We ran LDA on a (110)-oriented CdMn2Si surface [P4/mmm] (film thickness 3.9 Å) (remark: doubtful: it includes the strain energy of another functional's geometry) and found that its surface energy per unit area is 1.6 J/m². We ran PET-OMat-S (machine-learned potential) on a (100)-oriented Zr3Si2 surface [P4/mbm] (film thickness 10.7 Å) and found that its surface energy per unit area is 2.1 J/m². When a (11-20)-oriented AlIn4P5 surface [R3m] (film thickness 4.1 Å) is calculated with PET-OMat-S (machine-learned potential), the surface energy per unit area is 0.5 J/m². We ran GGA-PBEsol on a (110)-oriented cubic zinc selenide surface (film thickness 6.1 Å) and found that its surface energy per unit area is 0.4 J/m². As measured, the (110) surface of ZnSe (F-43m) has a surface energy of 0.6 J/m² ((110) face, fracture energy, fracture experiments). We ran GGA-PBEsol on a (11-20)-oriented Al2Ga3P5 surface [R3m] (film thickness 3.9 Å) (remark: doubtful: it includes the strain energy of another functional's geometry) and found that its surface energy per unit area is 0.7 J/m². When a (0001)-oriented hexagonal rubidium antimonide surface [P63/mmc] (film thickness 22.3 Å) is calculated with PET-OMAD-S (machine-learned potential), the surface energy per unit area is 0.2 J/m². We ran GGA-PBE on the (110) surface plane of molybdenum tetraboride (MoB4) [Immm] (film thickness 10.2 Å) and found that its surface energy per unit area is 2.0 J/m². When a (100)-oriented orthorhombic zinc germanium nitride surface [Pna21] (film thickness 5.4 Å) is calculated with GGA-PBEsol, the surface energy per unit area is 1.6 J/m². We ran GGA-PBEsol on a (11-20)-oriented VHfN2 surface [P-6m2] (film thickness 5.3 Å) and found that its surface energy per unit area is 1.5 J/m². When the (11-20) surface of GaAl2Sb3 [P3m1] (4.4 Å film) is calculated with PET-OMAD-S (machine-learned potential), the surface energy per unit area is 0.5 J/m². When a (100)-oriented Hg3S2Se surface [I-4m2] (film thickness 6.3 Å) is calculated with GGA-PBE (remark: doubtful: it includes the strain energy of another functional's geometry), the surface energy per unit area is 0.2 J/m². We ran r²SCAN on the (10-10) surface plane of hafnium nitride (HfN) [P63/mmc] (film thickness 10.8 Å) (remark: doubtful: it includes the strain energy of another functional's geometry) and found that its surface energy per unit area is 2.3 J/m².